DFT results

r2SCAN meta-GGA predicts that TcAlGe (I4mm) has an atomic volume of 14.1 Å³ per atom.